- Ba₂TaSnO₆ (space group R-3m), (2,2) superlattice: r2SCAN meta-GGA (remark: doubtful: it includes the strain energy of another functional's geometry) E_form -2.80 eV/atom
- SrPt₂ (space group Fd-3m): r2SCAN meta-GGA E_form -0.95 eV/atom